Calculated properties

compound; space group; theory; theoretical band gap Eg [eV]
Na2ZnSiSe4; I-4; vdW-DF; 2.55